Simulation summary

r²SCAN ΔSCF on HSE06 geometries predicts that a Si atom (bonded to 3 O at 1.60 to 1.65 Å and 1 Si at 2.39 Å; 1.3 Å from the defect's centre; 6.2 Å into the amorphous HfSiO4 from the interface) at an O vacancy (charge 0; 5.7 Å into the amorphous HfSiO4 from the interface) in a stack of Si(001)–HfSiO₄ interface (remark: atoms' shifts narrowly missed their lab check; one small model of the interface; the frozen core made Si's shifts 12% too large in test molecules; includes this model's interface dipole) has a core-level Si 2p binding-energy shift (relative to the mean line inside the Si without the defect) of 2.55 eV. PBEsol ΔSCF on HSE06 geometries predicts that a Si atom (bonded to 4 C at 1.88 to 1.90 Å; 4.2 Å from the defect's centre; 6.8 Å into the 4H-SiC from the other interface) at interstitial H (charge +1; 7.3 Å into the 4H-SiC from the interface) in a stack of nitrided SiO2 on 4H-SiC(11-20) (remark: atoms' shifts narrowly missed their lab check; one small model of the interface; the frozen core made Si's shifts 12% too large in test molecules) has a core-level Si 2p binding-energy shift (relative to the same atom without the defect) of 0.34 eV, an initial-state part of the Si 2p shift (relative to the same atom without the defect) of 0.35 eV and a final-state (screening) part of the Si 2p shift (relative to the same atom without the defect) of -0.01 eV. PBEsol ΔSCF on r²SCAN geometries predicts that Si on Hf's site next to Ti on Hf's site in monoclinic HfO2 (P21/c) (charge 0, atom: Si with 4 O at 1.65 to 1.72 Å, part of the defect) (remark: such values missed their lab check; the frozen core may make Si's shifts 10 to 20% too large) has a core-level Si 2p binding-energy shift (relative to Si on Hf's site at charge 0) of -0.09 eV. PBEsol ΔSCF on HSE06 geometries gives a Si atom (bonded to 1 F at 1.58 Å, 2 O at 1.64 to 1.65 Å and 1 N at 1.75 Å; bonded to the added F; 2.4 Å into the amorphous Si4O5N2 from the interface) at an O vacancy with added F (charge 0; spin moment 1 μB; 2.1 Å into the amorphous Si4O5N2 from the interface) in a stack of Si(001)–Si₄O₅N₂ interface (remark: atoms' shifts narrowly missed their lab check; one small model of the interface; the mean of any spin-split line; the frozen core made Si's shifts 12% too large in test molecules; includes this model's interface dipole) a core-level Si 2p binding-energy shift (relative to the mean line inside the Si without the defect) of 3.95 eV. PBEsol ΔSCF on r²SCAN geometries gives La on Zr's site next to a vacancy of O in ZrSiO4 (I41/amd) (charge -1, atom: Si with 3 O at 1.67 to 1.69 Å, 1.5 Å from the defect) (remark: such values missed their lab check; the frozen core may make Si's shifts 10 to 20% too large) a core-level Si 2p binding-energy shift (relative to the perfect crystal) of -1.37 eV. r²SCAN ΔSCF on HSE06 geometries gives a Si atom (bonded to 4 O at 1.60 to 1.63 Å; bonded to the added O; 3.1 Å into the amorphous SiO2 from the interface) at a Si dangling bond (backed by three O) with added OH (charge 0; 2.6 Å into the amorphous SiO2 from the interface) in a stack of Si(001)–SiO₂ interface (remark: atoms' shifts narrowly missed their lab check; one small model of the interface; the frozen core made Si's shifts 12% too large in test molecules) a core-level Si 2p binding-energy shift (relative to the same atom without the defect) of 0.52 eV. LAK ΔSCF on r²SCAN geometries predicts that a Si atom (bonded to 3 O at 1.65 to 1.70 Å and 2 W at 2.61 to 3.08 Å; 1.1 Å from the defect's centre; 2.4 Å into the amorphous SiO2 from the electrode's outer plane) at an O vacancy (1.7 Å into the amorphous SiO2 from the electrode's outer plane) in a stack of W(110)/a-SiO₂/W(110) (+1.8 O/nm²) (remark: atoms' shifts narrowly missed their lab check; one small model of the interface; the stack has a lower, rebuilt form; the frozen core made Si's shifts 12% too large in test molecules) has a core-level Si 2p binding-energy shift (relative to the same atom without the defect) of -1.35 eV. HSE06 ΔSCF predicts that a Si atom (bonded to 1 O at 1.61 Å and 2 N at 1.65 to 1.70 Å; 2.6 Å from the defect's centre; 0.6 Å into the amorphous Si2N2O from the interface) at an O vacancy (charge +2; 2.8 Å into the amorphous Si2N2O from the interface) in a stack of Si(001)–Si₂N₂O interface (remark: atoms' shifts narrowly missed their lab check; one small model of the interface; the frozen core made Si's shifts 12% too large in test molecules; includes this model's interface dipole) has a core-level Si 2p binding-energy shift (relative to the mean line inside the Si without the defect) of 3.01 eV. HSE06 ΔSCF predicts that a Si atom (bonded to 4 O at 1.58 to 1.68 Å; 3.3 Å from the defect's centre; 0.3 Å into the amorphous SiO2 from the interface) at an O vacancy (charge +2; 3.2 Å into the amorphous SiO2 from the interface) in a stack of a-SiO₂/a-InGaZnO₄ stack (remark: atoms' shifts narrowly missed their lab check; one small model of the interface; includes a wider rearrangement of the stack; atoms move off their sites; the frozen core made Si's shifts 12% too large in test molecules) has a core-level Si 2p binding-energy shift (relative to the same atom without the defect) of 0.91 eV. PBEsol ΔSCF on HSE06 geometries gives a Si atom (bonded to 3 O at 1.66 to 1.71 Å and 1 Hf at 3.08 Å; 1.3 Å from the defect's centre; 0.7 Å into the amorphous SiO2 from the interface) at an O vacancy (charge 0; 0.6 Å into the amorphous SiO2 from the interface) in a stack of m-HfO₂(001)/a-SiO₂ heterostructure (remark: atoms' shifts narrowly missed their lab check; one small model of the interface; the frozen core made Si's shifts 12% too large in test molecules) a core-level Si 2p binding-energy shift (relative to the mean line inside the amorphous SiO2 without the defect) of -2.03 eV, an initial-state part of the Si 2p shift (relative to the mean line inside the amorphous SiO2 without the defect) of -1.02 eV and a final-state (screening) part of the Si 2p shift (relative to the mean line inside the amorphous SiO2 without the defect) of -1.01 eV. r²SCAN ΔSCF predicts that the complex formed by a silicon-for-boron substitution and a magnesium-for-boron substitution (SiB–MgB) in hexagonal boron nitride (at the measured lattice, charge 0, atom: Si with 4 N at 1.61 to 2.00 Å, part of the defect) (remark: such values missed their lab check; the frozen core may make Si's shifts 10 to 20% too large) has a core-level Si 2p binding-energy shift (relative to Si on B's site at charge +1) of -1.49 eV, an initial-state part of the Si 2p shift (relative to Si on B's site at charge +1) of -1.46 eV and a final-state (screening) part of the Si 2p shift (relative to Si on B's site at charge +1) of -0.03 eV. HSE06 ΔSCF predicts that a Si atom (bonded to 2 O at 1.64 to 1.67 Å and 2 Si at 2.34 to 2.39 Å; bonded to the added O; 0.4 Å into the Si0.75Ge0.25 from the Si0.75Ge0.25/SiO2 interface at the channel's upper face) at an O vacancy with added H and OH (charge 0; 0.2 Å into the amorphous SiO2 from the Si0.75Ge0.25/SiO2 interface at the channel's upper face) in a stack of HfO₂/SiO₂ on (001) Si₀.₇₅Ge₀.₂₅ coherently strained to silicon (remark: atoms' shifts narrowly missed their lab check; one small model of the interface; the alloy is an ordered stand-in; the frozen core made Si's shifts 12% too large in test molecules) has a core-level Si 2p binding-energy shift (relative to the same atom without the defect) of 0.10 eV. HSE06 ΔSCF predicts that a Si atom (bonded to 4 O at 1.60 to 1.75 Å; 2.7 Å from the defect's centre; 2.7 Å into the amorphous SiO2 from the interface) at an O vacancy (charge +2; 4.3 Å into the amorphous SiO2 from the interface) in a stack of SiO₂/GaN(11̄00) (remark: atoms' shifts narrowly missed their lab check; one small model of the interface; the frozen core made Si's shifts 12% too large in test molecules) has a core-level Si 2p binding-energy shift (relative to the same atom without the defect) of 1.64 eV. HSE06 ΔSCF predicts that a Si atom (bonded to 3 O at 1.63 to 1.70 Å and 1 Si at 2.40 Å; 1.3 Å from the defect's centre; 0.7 Å into the amorphous SiO2 from the interface) at an O vacancy (charge 0; 1.9 Å into the amorphous SiO2 from the interface) in a stack of (100)-oriented orthorhombic Hf₀.₅Zr₀.₅O₂ on amorphous SiO₂ (remark: atoms' shifts narrowly missed their lab check; one small model of the interface; the alloy is an ordered stand-in; the frozen core made Si's shifts 12% too large in test molecules) has a core-level Si 2p binding-energy shift (relative to the mean line inside the amorphous SiO2 without the defect) of -0.56 eV. HSE06 ΔSCF on r²SCAN geometries gives Ga on Ge's site next to Si on Ge's site in rutile GeO2 (P42/mnm) (charge -1, atom: Si with 6 O at 1.75 to 1.86 Å, part of the defect) (remark: such values missed their lab check; the frozen core may make Si's shifts 10 to 20% too large) a core-level Si 2p binding-energy shift (relative to Si on Ge's site at charge 0) of -0.49 eV. r²SCAN ΔSCF on HSE06 geometries gives a Si atom (bonded to 3 O at 1.62 to 1.65 Å and 1 Si at 2.51 Å; 1.3 Å from the defect's centre; 5.3 Å into the amorphous SiO2 from the interface) at an O vacancy (charge 0; 4.5 Å into the amorphous SiO2 from the interface) in a stack of SiO₂/Si₀.₅Ge₀.₅(001) strained to Si (remark: atoms' shifts narrowly missed their lab check; one small model of the interface; the alloy is an ordered stand-in; the frozen core made Si's shifts 12% too large in test molecules; includes this model's interface dipole) a core-level Si 2p binding-energy shift (relative to the mean line inside the Si0.5Ge0.5 without the defect) of 3.77 eV. PBEsol ΔSCF on r²SCAN geometries gives the complex formed by a silicon-for-gallium substitution and a magnesium-for-gallium substitution (SiGa–MgGa) in monoclinic gallium(III) oxide (charge 0, on the Ga site with 6 O at 1.94 to 2.07 Å and the Ga site with 4 O at 1.84 to 1.87 Å, atom: Si with 4 O at 1.63 to 1.67 Å, part of the defect) (remark: such values missed their lab check; the frozen core may make Si's shifts 10 to 20% too large) a core-level Si 2p binding-energy shift (relative to Si on Ga's site at charge +1) of -0.38 eV. r²SCAN ΔSCF on HSE06 geometries predicts that a Si atom (bonded to 2 Si at 2.34 to 2.36 Å and 1 Ge at 2.49 Å; 2.1 Å from the defect's centre; 7.8 Å into the Si0.75Ge0.25 from the interface) at a Si vacancy (charge -1; spin moment 1 μB; 8.9 Å into the Si0.75Ge0.25 from the interface) in a stack of SiO₂/Si₀.₇₅Ge₀.₂₅(001) strained to Si (remark: atoms' shifts narrowly missed their lab check; one small model of the interface; the alloy is an ordered stand-in; the mean of any spin-split line; the frozen core made Si's shifts 12% too large in test molecules) has a core-level Si 2p binding-energy shift (relative to the mean line inside the Si0.75Ge0.25 without the defect) of -0.63 eV. HSE06 ΔSCF gives a Si atom (bonded to 1 O at 1.77 Å, 2 Si at 2.42 to 2.43 Å and 1 Hf at 3.08 Å; 1.3 Å from the defect's centre; 0.1 Å into the Si from the interface) at an O vacancy (charge 0; 1.0 Å into the amorphous HfO2 from the interface) in a stack of Si(001)–HfO₂ interface (remark: atoms' shifts narrowly missed their lab check; one small model of the interface; the frozen core made Si's shifts 12% too large in test molecules) a core-level Si 2p binding-energy shift (relative to the mean line inside the Si without the defect) of 0.85 eV. PBEsol ΔSCF on HSE06 geometries predicts that a Si atom (bonded to 1 N at 1.63 Å, 1 H at 1.83 Å and 2 Si at 2.41 to 2.48 Å; bonded to the added H; 0.6 Å into the Si from the interface) at interstitial H (charge +1; 2.2 Å into the Si from the interface) in a stack of Si(001)–Si₃N₄ interface (remark: atoms' shifts narrowly missed their lab check; one small model of the interface; the frozen core made Si's shifts 12% too large in test molecules) has a core-level Si 2p binding-energy shift (relative to the same atom without the defect) of 0.87 eV, an initial-state part of the Si 2p shift (relative to the same atom without the defect) of 0.86 eV and a final-state (screening) part of the Si 2p shift (relative to the same atom without the defect) of 0.01 eV. r²SCAN ΔSCF on HSE06 geometries gives a Si atom (bonded to 1 O at 1.68 Å and 3 Si at 2.39 to 2.49 Å; 1.3 Å from the defect's centre; 0.3 Å into the Si from the Si/SiO2 interface at the channel's upper face) at an O vacancy (charge 0; 0.1 Å into the amorphous SiO2 from the Si/SiO2 interface at the channel's upper face) in a stack of ZrO₂/SiO₂/(001) Si heterostructure (remark: atoms' shifts narrowly missed their lab check; one small model of the interface; the frozen core made Si's shifts 12% too large in test molecules) a core-level Si 2p binding-energy shift (relative to the same atom without the defect) of -0.69 eV. HSE06 ΔSCF on r²SCAN geometries predicts that the complex formed by a silicon-for-lanthanum substitution and a silicon-for-lanthanum substitution (SiLa–SiLa) in hexagonal lanthana (charge 0, atom: Si with 4 O at 1.64 to 1.67 Å, part of the defect) (remark: such values missed their lab check; the frozen core may make Si's shifts 10 to 20% too large) has a core-level Si 2p binding-energy shift (relative to Si on La's site at charge +1) of -0.41 eV. PBEsol ΔSCF on HSE06 geometries predicts that a Si atom (bonded to 2 O at 1.62 to 1.63 Å, 1 N at 1.73 Å and 1 Si at 2.38 Å; 1.4 Å from the defect's centre; 0.5 Å into the amorphous SiO2 from the interface) at an O vacancy (charge 0; 0.4 Å into the amorphous SiO2 from the interface) in a stack of SiO₂/Si₃N₄ (remark: atoms' shifts narrowly missed their lab check; one small model of the interface; the frozen core made Si's shifts 12% too large in test molecules) has a core-level Si 2p binding-energy shift (relative to the same atom without the defect) of -0.49 eV, an initial-state part of the Si 2p shift (relative to the same atom without the defect) of -0.06 eV and a final-state (screening) part of the Si 2p shift (relative to the same atom without the defect) of -0.43 eV. PBEsol ΔSCF on r²SCAN geometries gives the complex formed by a germanium-for-silicon substitution and a fluorine-for-carbon substitution (GeSi–FC) in 4H-silicon carbide (4H polytype, charge -1, on the C site with 4 Si at 1.88 to 1.90 Å and the Si site with 4 C at 1.88 to 1.89 Å, atom: Si with 3 C at 1.85 Å and 3 Si at 2.50 to 2.52 Å, 2.5 Å from the defect) (remark: such values missed their lab check; the frozen core may make Si's shifts 10 to 20% too large) a core-level Si 2p binding-energy shift (relative to the same site in the perfect crystal) of -1.34 eV and a core-level Si 2p binding-energy shift (relative to the mean over Si's sites in the perfect crystal) of -1.32 eV. HSE06 ΔSCF on r²SCAN geometries predicts that Au on Si's site next to Ga on Si's site in diamond cubic Si (Fd-3m) (charge -2, atom: Si with 3 Si at 2.32 to 2.36 Å and 1 Au at 2.36 Å, 2.4 Å from the defect) (remark: such values missed their lab check; one k-point can split like atoms by about 0.3 eV; the frozen core may make Si's shifts 10 to 20% too large) has a core-level Si 2p binding-energy shift (relative to the perfect crystal) of -1.22 eV. r²SCAN ΔSCF on HSE06 geometries predicts that a Si atom (bonded to 1 H at 1.48 Å and 4 O at 1.70 to 1.78 Å; bonded to the added H; 4.1 Å into the amorphous SiO2 from the interface) at interstitial H (charge -1; 4.5 Å into the amorphous SiO2 from the interface) in a stack of a-Al₂O₃/a-SiO₂ stack (remark: atoms' shifts narrowly missed their lab check; one small model of the interface; the frozen core made Si's shifts 12% too large in test molecules) has a core-level Si 2p binding-energy shift (relative to the mean line inside the amorphous SiO2 without the defect) of -2.42 eV. HSE06 ΔSCF predicts that a Si atom (bonded to 3 N at 1.71 to 1.77 Å and 1 Se at 2.29 Å; bonded to the added Se; 2.1 Å into the amorphous Si3N4 from the interface at the metal face (0001) of Al0.25Ga0.75N) at an N dangling bond (backed by two Si and one Al) with Se in place of the N (charge +1; spin moment 1 μB; 1.4 Å into the amorphous Si3N4 from the interface at the metal face (0001) of Al0.25Ga0.75N) in a stack of slab of Al₀.₂₅Ga₀.₇₅N with Si₃N₄-covered polar faces (remark: atoms' shifts narrowly missed their lab check; one small model of the interface; the mean of any spin-split line; its carriers may lie in a trap of the stack's own; the frozen core made Si's shifts 12% too large in test molecules) has a core-level Si 2p binding-energy shift (relative to the mean line inside the amorphous Si3N4 without the defect) of 0.13 eV. HSE06 ΔSCF predicts that a Si atom (bonded to 1 H at 1.60 Å and 3 Si at 2.33 to 2.35 Å; bonded to the added H; 7.0 Å into the Si from the Si/SiO2 interface at the channel's lower face) at interstitial H (charge +1; 7.8 Å into the Si from the Si/SiO2 interface at the channel's lower face) in a stack of Hf₀.₅Zr₀.₅O₂/SiO₂/(001) Si heterostructure (remark: atoms' shifts narrowly missed their lab check; one small model of the interface; the frozen core made Si's shifts 12% too large in test molecules) has a core-level Si 2p binding-energy shift (relative to the same atom without the defect) of 1.05 eV.